DFT results

According to DFT-r2SCAN, the (101) GeMnY surface (space group P4/nmm) (10.3 Å thick film) has a net magnetic moment of 1.08 μB/atom.
According to DFT-PBEsol, HfN₅Zr₅ (space group C2/m) has an elastic Debye temperature of 560.6 K.
At the DFT-r2SCAN level, a neutral Zn vacancy (site 4 of 8) in Zn2SeTe (space group P3m1) (48-atom cell) (remark: doubtful: the moment doesn't fit the electron count, so bands are partly filled on this k-mesh) shows a calculated widest gap near the Fermi level of 1.448 eV and a calculated gap between filled and empty levels of 0.000 eV. Measurements on undoped ZnSe0.5Te0.5 (alloy, F-43m) find a band gap of 2.3 eV.
According to r2SCAN+D3(BJ), HfS₆TiZr (space group Cm) has a hole mass (harmonic mean over directions) of 0.715 m_e.
At the SCAN+rVV10 level, ScTa₄V₇ (space group P2/m) (widely separated impurity pair) (remark: doubtful: the average over energy may be far from the value at the Fermi level itself, and can even change the other way) shows a density of states within about 0.4 eV of the Fermi level of 1.318 states/eV per atom.
At the rev-vdW-DF2 level, S incorporated on the N sublattice (SN) (site 2 of 2) in HfMg₃N₆Ti₂ (space group C2/m) (site fraction 1/18) (remark: doubtful: it includes the strain energy of another functional's geometry) shows a substitution energy of 1.36 eV.
At the v2-sregTM level, the (11-20) ordered SrMg₀.₅Zn₀.₅ surface (space group R3m) (7.1 Å thick film) shows a work function of 2.97 eV.
At the DFT-PBEsol level, AgZn₄ (space group C2/m) shows a density of states within about 0.2 eV of the Fermi level of 0.259 states/eV per atom.
According to DFT-PBEsol, MgMnF4 (space group P21/c) has a calculated widest gap near the Fermi level of 2.517 eV and a calculated gap between filled and empty levels of 2.517 eV.
At the SOGGA level, neutral interstitial O (Oᵢ) in LiMnO₂ (space group Fddd) (32-atom simulation cell) shows a net spin moment of the cell of 0.001 μB and a largest spin moment on one atom of 3.442 μB.
At the TPSS level, the (100) Al₃Ru surface (space group P4₂/mnm) (9.7 Å thick film) shows a work function of 4.02 eV.
According to HSEsol, the (11-20) Ag₂Cu₄Ni surface (space group R3m) (5.3 Å thick film) (remark: doubtful) has a work function of 4.23 eV.
At the DFT-HSE06 level, the (001) surface of KZrF5 (space group Immm) (13.7 Å film) shows a surface energy of 0.16 J/m2.
According to PBE0-1/3, CGeSi₈ (space group Cm) has a calculated widest gap near the Fermi level of 1.396 eV and a calculated gap between filled and empty levels of 1.396 eV.
According to DFT-r2SCAN, a neutral Te vacancy (site 3 of 3) in Sc5AsTe5 (space group C2/m) (33-atom cell, from the pure elements) has a formation energy of 3.77 eV.
According to DFT-HSE06, Ge incorporated on the Si sublattice (GeSi) in Cu₄Nb₅Si₄ (space group I4/m) (site fraction 1/12) has a density of states within about 0.4 eV of the Fermi level of 0.249 states/eV per atom.